B6MnY2 in Pbam / r²SCAN / mean atomic volume 10.5 Å³/atom
Ca2Mg3Pd in R-3m / r²SCAN / mean atomic volume 24.6 Å³/atom
Cl2H6N2Ni in C2/m / r2SCAN+U+rVV10 / mean atomic volume 10.3 Å³/atom
BiIn4Sn2 in R-3m / r²SCAN / mean atomic volume 27.6 Å³/atom